First-principles data

V3B4 (#71), +2% uniaxial strain along [100] by LDA → density of electronic states g(E) within roughly 0.2 eV on either side of the Fermi level 0.396 states/eV per atom, strain energy Es 6.138 meV atom⁻¹, uniaxial stress (tension positive) 11.88 GPa
Mg6ZnGa (#200) by PET-OMAD-S (machine-learned potential) → polycrystalline longitudinal elastic wave velocity vl 5.050 km/s, transverse wave speed cT in a polycrystalline solid 2.964 km/s, θD from the mean sound velocity 360.3 K
Nb3Co4Zn (#166) by GAM → magnetic moment 0.6 μB/atom
TaWSe3Te (P3m1), +3% biaxial strain in the (0001) plane by HSE06 → density of electronic states g(E) within roughly 0.2 eV on either side of the Fermi level 0.378 states/eV per atom
Th4N4I3Br (#107) by ωB97X → calculated Eg (direct) 8.732 eV
ScZrIn6 (P4/mmm) by PBEsol → incompressibility 75 GPa
LuZrSbO6 (#149) by vdW-DF2 → V/N 14 Å³/atom
YAu3Ge (#99) by GAM → density of electronic states g(E) within roughly 0.2 eV on either side of the Fermi level 0.564 states/eV per atom